First-principles data

formula	symmetry	functional	DOS near EF (about ±0.4 eV) [states/eV per atom]
Pd8Cu2In	#12	HSEsol	0.504